Computed values

PBEsol ΔSCF on r2SCAN+rVV10 geometries run on Cl/Si(111) (1 ML, one Cl on each top Si), F atom (bonded to Si of the surface; F-surface Si 1.64 Å) of reacted F2 (split into 2 × F (on Si)), adsorbate coverage of 0.87 per nm² (remark: not checked against measurements; other products may be lower) finished: F 1s core-level shift with respect to F bound to another F in gaseous F₂ = -5.42 eV
RPBE at r2SCAN's lattice run on polar orthorhombic HfO₂ (#29), complex formed by a C-on-O substitution and a C-on-O substitution (C(O)–C(O)), charge state +2, 4-fold coordinated O site, C1 symmetry finished: d(C–C) at the defect = 1.267 Å
RPBE on rescaled r2SCAN geometries run on TiN (#225), P interstitial defect (Pᵢ), minimum-energy configuration, P_N plus kicked-out N, P coordination 6 Ti + 2 N, off-lattice host N, μ_P from PH₃ (reactant) and H₂ (product) (remark: not checked against measurements; the small cell strains the interstitial, raising its energy) finished: solution energy E_sol excluding zero-point energy = 7.92 eV, zero-point-corrected dissolution energy (zero-point term from r²SCAN) = 7.78 eV
r2SCAN molecular dynamics run on initially clean Al(100) with 0.8 O atoms added per nm², recoil ejection of O from the surface, outermost O atom with 3 O-Al bonds to the surface, 9.129 eV recoil along the outward surface normal, 1.27 nm² cell, 0 K, single trajectory finished: F_restoring on O at t = 61.21 fs = 0.39 eV/Å
HSE06 on r2SCAN+rVV10 geometries run on HfSSe stacked AbC BaC on a HfSe₂ layer, its Se side down and S side up (Se-Hf-S), atomic planes listed from the bottom, A/B/C for anions, layers strained to share one in-plane unit cell (remark: not checked against measurements) finished: calculated energy gap = 1.15 eV
r2SCAN with semicore states run on a-InGaZnO (In:Ga:Zn = 1:4:1), Ga atom (bonded to 4 O at 1.83 to 1.89 Å) (the lower in coupling of 2 such), pristine, quenched model 3 (remark: such values missed their lab check; a learned potential made the glass) finished: ⁷¹Ga C_Q = -20.0 MHz
HSE06 on r2SCAN geometries run on In-doped MgZnO₂ (Pmc2₁), 6.25% In_Mg, 1.3×10²¹ cm⁻³, long-range-ordered alloy, regularly spaced neutral dopants, constrained to the pristine r2SCAN cell, no SO coupling (remark: not checked against measurements) finished: EF relative to the CB edge (undoped host, rigid bands, equal number of added electrons) = 1.103 eV, density of states at the Fermi energy for a rigid-band model of the pristine host with equal electron density = 2.2e+21 per eV per cm³
r2SCAN+rVV10 run on clean (001) surface of Si₀.₅Ge₀.₅, 2×1-reconstructed, band of the scissor of SiH2 bonded to C and Si (one mode per cell) at the reacting site after the step SiH3CH3(g) → SiH2CH3* + H* (at the two atoms of one dimer (bare Si and bare Si)), in-plane cell area of 2.5 nm² (remark: the product may have lower forms) finished: ν̃_harm = 934 cm⁻¹